Simulation summary

Calculations on SrYAgS₃ (C2/m) with r2SCAN yield a bulk modulus of 64 GPa.

Calculations on Ba4VN4 (P-1) with r2SCAN yield a bulk modulus of 38 GPa.

With r2SCAN+rVV10, we obtain for stannite Cu₂CdSnSe₄ a bulk modulus of 64 GPa.

Calculations on Ni2GaS3 (Cc) with r2SCAN yield a bulk modulus of 76 GPa.

Calculations on MgRuO₄ (P2/c) with r2SCAN yield a bulk modulus of 146 GPa.

With r2SCAN+D4, we obtain for 1T-TaS2 (P-3m1) a bulk modulus of 45 GPa.

With r2SCAN+U, we obtain for Ba2CoF6 (I4/mmm) a bulk modulus of 67 GPa.

Calculations on CrNiP (Pnma) with r2SCAN yield a bulk modulus of 172 GPa.